DFT results

TaN (P-6m2), Re solute, rich limits from the elemental reference phases or the onset of spontaneous vacancy formation, neglecting secondary compound phases | RPBE on r²SCAN geometries (remark: not checked against measurements) | equilibrium interstitial diffusion activation energy Q in the Ta-rich limit, measured from its lowest-energy site: 10.95 eV | equilibrium interstitial diffusion activation energy Q in the N-rich limit, measured from its lowest-energy site: 12.84 eV